First-principles data

MgO(111) after surface hydroxylation, with 13.1 OH/nm² in bridging positions, Zr atom (bonded to 4 Cl, and to 3 O of the surface) of intact adsorbed ZrCl4, at a coverage of 1.09/nm² | r2SCAN ΔSCF on r2SCAN+rVV10 geometries (remark: not checked against measurements; less sure for a transition metal in a compound) | XPS chemical shift of Zr 3d5/2 vs. Zr bonded to 4 Cl in ZrCl₄(g) -4.34 eV | initial-state contribution to the zirconium 3d5/2 chemical shift from zirconium with 4 bonded chlorine neighbours in ZrCl₄ vapour -3.26 eV | final-state contribution to the Zr 3d5/2 core-level shift relative to Zr bonded to 4 Cl in gas-phase ZrCl₄ -1.08 eV
γ-InSe (R3m) with Cd on 3.12% of the In sites (5.3×10²⁰ cm⁻³), bulk layered crystal, periodic array of neutral dopants, site beside 3 Se and 1 In (in its layer's lower half, along z), at the undoped r2SCAN+rVV10 lattice, site symmetry 3m, no spin-orbit coupling | TASK on r2SCAN+rVV10 geometries (remark: not checked against measurements; another form is close in energy, and other methods may prefer it) | E_VBM − EF 0.300 eV | conduction band edge energy measured from the Fermi level 1.760 eV
uncovered (110) face of tungsten, band of the bend of CH bonded to two C and Ru (mixed with the C-C stretch of CH bonded to two C and Ru; the 4th highest in wavenumber of 6 such; 2 modes per cell) at the reacting site after the step RuCp2 → Ru(C5H5)* + C5H5*, 1.1 nm² supercell | PBEsol (remark: such values missed their lab check in r2SCAN+rVV10; the product may have lower forms) | intensity-weighted band center in the harmonic approximation 992 cm^-1
Si2N2O [Cmc21], Al on Si's site next to Al on Si's site, charge +1, spin 3/2, about C1 symmetry, nucleus: O with 2 Si at 1.61 to 1.65 Å, 4.16 Å from the atom with the most spin | r2SCAN on HSE06 geometries | ¹⁷O quadrupole coupling constant -4.69 MHz | Voronoi spin population of the atom 0.034 electrons
Cu(Me-amd) adsorbed on Al-terminated θ-CuAl2(001) precovered with 2.7 CH3CH(CH2)CH3 per nm², 1.46 nm² cell, Me-amd: N,N'-dimethylacetamidinate | RPBE//rev-vdW-DF2 (remark: the same calculation in rev-vdW-DF2 missed its lab check on clean surfaces; the surface itself rearranges; an adsorbed state may be short-lived; the search may have missed a lower arrangement of the layer) | adsorption energy difference from the bare surface (positive if weaker) 0.93 eV
uncovered (111) face of gold, surface Au atom (bonded to H and 9 Au; 0.1 Å above the adsorbate-free surface's top heavy atom; one of 3 alike) beside the adsorbed product of the step SiH4 → SiH3* + H*, at a coverage of 0.86/nm² | PBEsol ΔSCF on r2SCAN+rVV10 geometries (remark: its lab check passed, but had no case like this; the real surface's full reconstruction is left out; the product may have lower forms) | BE(Au 4f7/2) relative to the Fermi edge with single-line experimental calibration 83.76 eV | gold 4f7/2 core-electron binding energy shift (ΔCEBE) from the same level in the substrate -0.18 eV
a-HfO₂ with an areal fluorine density of 6.7×10¹⁴ cm⁻², ligand transfer F* + Sn(acac)2 → acac* + SnF(acac), which hands acac to a top Hf atom (originally bonded to 5 F and 1 O), surface unit cell of 1.19 nm² | HSE06-D3(BJ)//r2SCAN+rVV10 (remark: not checked against measurements; one patch of a glass that a learned potential made; the surface is metastable, as it has a lower form) | pre-reaction adsorption energy, negative for a bound state -1.77 eV | energy change of reaction, separated reactants to products after desorption -0.71 eV | reaction energy with products still adsorbed, relative to the separated reactants -1.32 eV | desorption energy of the product molecule 0.62 eV
diamond (C), point defect Pd_{C}, N↑ − N↓ equivalent to 0 μB at q = +2 and 1 μB at q = +1 | r2SCAN (remark: such energies were too low in their lab check) | Eem for electron capture at q = +2 (vertical, if radiative) 3.50 eV | vertical photoionization energy for electron emission from charge state +1 3.96 eV | Eem for hole capture at q = +1 (vertical, if radiative) 0.40 eV | vertical valence-band-to-defect transition energy, initial charge +2 0.86 eV
amorphous Ga-Zn mixed oxide with a molar Ga-to-Zn ratio of 1:5, O atom (bonded to 1 Ga and 3 Zn; 3.88 Å from the defect) at interstitial H (charge -1; as a hydroxyl; nearest metals Zn at 2.3 Å, Zn at 2.4 Å, Zn at 2.5 Å, Ga at 2.5 Å and Zn at 2.7 Å) | r2SCAN (remark: not checked against measurements; a learned potential made the glass; metals trap two of the electrons, and in HSE06 such forms are almost never as stable as charge +1; includes a lasting rearrangement of the glass; without the cell's charged background, about 0.2 eV higher per unit of positive charge; with the core hole its sign may differ) | ΔEB(O 1s, initial state) with respect to the pristine-film O average 0.03 eV | O 1s BE shift (initial state only, same atom, defective minus pristine) -0.08 eV
Pt substitutional at the S site of freestanding single-layer 1T-SnS₂ | r2SCAN+rVV10 (remark: a further charge may be stable) | equilibrium charge state at midgap 0.00 e
shorted FeCAP made of (111)-oriented Pca21 Hf₀.₅Zr₀.₅O₂ and Ru(0001) electrodes, 6 cation planes thick, ordered alloy, hcp Ru strained to fit the film, abrupt single-domain model, polarization counted from cubic fluorite, with Sr in place of all the outermost cations and 1 O removed for each outermost cation at its top interface, polarized toward the top interface | r2SCAN+rVV10 (remark: not checked against measurements; rough, as the potential in the film isn't linear) | electric flux density at the center of the film 35.7 μC/cm2
shorted metal-ferroelectric-metal structure of Pca2_1 Hf₀.₅Zr₀.₅O₂(001) with Ti-terminated TiN(111) as top and bottom electrodes, 8 cation planes, ordered alloy model, TiN in the rock-salt structure strained to fit the film, abrupt interfaces with a single polar domain, P counted from cubic fluorite, top-interface first electrode plane with its metal swapped for Ta, polarized toward the top interface | LDA on r2SCAN+rVV10 geometries (remark: not checked against measurements; the reference film became distorted at an interface) | change of the top interface's conduction-band barrier relative to the unmodified interface 0.77 eV
HF/H₃PO₄ attack on the Si–N bond of Si(OSiH₃)(NH₂)₂–NHSiH₃ (SiON cluster model) in water, extra explicit H2O: 3, etchant: 1 mol/L, preassociated, mechanism: associative, path: alternative to lowest found | ωB97M-V/SMD//B3LYP-D4 (remark: this method missed its lab check; ωB97M-V's Si-N barriers are far below those from measured etch rates) | Gibbs free energy barrier at 25 °C (largest rise from the reactants or any preceding minimum) 44.4 kJ/mol
gas-phase reaction [Sc(OMe)3]2 → 2 Sc(OMe)3 | ωB97M-V//PBE0-D3(BJ) (remark: not checked against measurements; unsure, as CCSD(T) disagrees) | Gibbs free energy of reaction at 700 K and 1 bar 114 kJ/mol
Si₀.₅Ge₀.₅(100)-2×1 capped with one Cl per dimer atom, etch step H(g) → H (on its neighbour Si), with the surface's Si-Si parted (the first reaction of H• near the Si-Si back bond of (*Ge)(*GeCl)(*Si)SiCl), surface unit cell of 1.22 nm² | r2SCAN+rVV10 (remark: one random arrangement of the alloy) | length of the newly formed Si-H bond in the product 1.51 Å
W adatom on Zr(0001) | transition-state theory on RPBE with PBEsol's prefactor (remark: the same calculation in r2SCAN+rVV10 missed its lab check on barriers; the program warned about an electronic state; functionals disagree on its spin; the slab's magnetism may be an artefact) | adatom hop rate per path along the easy diffusion direction at 25 °C 5.9e+06 s⁻¹ | adatom hop rate per path along the easy diffusion direction at 100 °C 7.5e+07 s⁻¹ | adatom hop rate per path along the easy diffusion direction at 250 °C 1.3e+09 s⁻¹ | adatom hop rate per path along the easy diffusion direction at 400 °C 6.6e+09 s⁻¹